Computed values

compound; symmetry; case; method; remark; result
TaNiAs; Pnma; r2SCAN structure, axes b < a < c; r2SCAN with spin–orbit coupling; -; ballistic conductance per unit area across the (111) plane 0.0916 ×10¹⁵ S/m²
aqueous [Co(C3H4N2)(OH)(H2O)4]²⁺; -; "octahedral, singlet, ligand bound by 1 ring N, protonated at ring N; ligand, in any protonation state: pyrazole"; ωB97M-V/SMD//B3LYP-D4 with 12 explicit outer waters; -; intrinsic atomic orbital charge summed over the explicit outer waters 0.61 e
a-InGaZnO4 obtained at a quenching rate of 270 K ps⁻¹; -; "In atom (bonded to 6 O; 2.92 Å from the defect) at interstitial H (charge +1; as a hydroxyl; nearest metals Zn at 2.6 Å, Zn at 2.6 Å, Zn at 2.7 Å, In at 2.9 Å and Ga at 3.1 Å)"; HSE06 on r2SCAN geometries; "such values missed their lab check, which had only other elements; a learned potential made the glass"; C_Q(¹¹⁵In) 325 MHz
SiO2/Si0.5Ge0.5(001) strained to Si; -; "Si dangling bond (backed by two Si and one Ge) (charge 0; spin moment 1 μB; 0.8 Å into the Si0.5Ge0.5 from the interface; nearest its centre are Si at 0.0 Å, Si at 2.4 Å and Ge at 2.4 Å) in a stack"; PBEsol on HSE06 geometries; "atoms' shifts narrowly missed their lab check; one small model of the interface; the alloy is an ordered stand-in"; "initial-state Si 2p binding energy shift due to the defect, for a single atom 0.0 Å from the defect centre 0.19 eV; defect-induced chemical shift of the silicon 2p binding energy (initial state, one atom, lower-valued of 2 environments at 2.4 Å from the defect centre) -0.01 eV; initial-state contribution to the defect-induced Si 2p binding-energy shift ΔE_B of an individual atom 2.4 Å from the defect center (algebraically higher of 2 distinct shifts at that distance) 0.05 eV; initial-state Ge 2p binding energy shift due to the defect, for a single atom 2.4 Å from the defect centre 0.02 eV; initial-state O 1s binding energy shift due to the defect, for a single atom 3.3 Å from the defect centre 0.00 eV; initial-state O 1s binding energy shift due to the defect, for a single atom 3.4 Å from the defect centre -0.01 eV"
diamond cubic Si; Fd-3m; S on Si's site next to Se on Si's site, charge 0, atom: Si with 1 S at 2.30 Å and 3 Si at 2.33 to 2.35 Å, 2.3 Å from the defect; r2SCAN ΔSCF; "such values missed their lab check; one k-point can split like atoms by about 0.3 eV; the frozen core may make Si's shifts 10 to 20% too large; less sure, as charge may have moved towards the hole"; "Si 2p core-level shift relative to the perfect crystal 0.33 eV; core-hole screening component of the silicon 2p XPS chemical shift vs. the defect-free crystal -0.36 eV"
gas-phase reaction Zr(MeCp)F3 → Zr(MeCp)F2 + F; -; -; r2SCAN-D4//PBE0-D3(BJ); not checked against measurements; bond dissociation energy at 298 K (as an enthalpy) 627.5 kJ/mol
cyclo[CH2CH2CH2CH2CH2CH2] adsorbed on Al-terminated Al3Ti(110); -; -; optB88-vdW//rev-vdW-DF2; the same calculation in rev-vdW-DF2 missed its lab check on binding energies; "G_ads (harmonic), 10 Pa, 200 °C 0.59 eV; G_ads (harmonic), 10 Pa, 300 °C 0.81 eV; G_ads (harmonic), 10 Pa, 400 °C 1.02 eV"
aminated monoclinic HfO2(001), with 3.8 bridging NH2 and 3.8 bridging OH per nm²; -; "surface Hf atom (bonded to 6 O, and to O of the adsorbate; 1.6 Å below the adsorbate-free surface's top heavy atom) beside reacted acetic acid (split into C2H3O2 (on Hf) and H (on N)), coverage 0.95 per nm²"; HSE06 ΔSCF on r2SCAN+rVV10 geometries; "its lab check passed, but had no case like this; the surface is metastable, as it has a lower form; other products may be lower; less sure for a transition metal in a compound"; Hf 4f7/2 chemical shift referenced to the substrate's own Hf 4f7/2 line 0.17 eV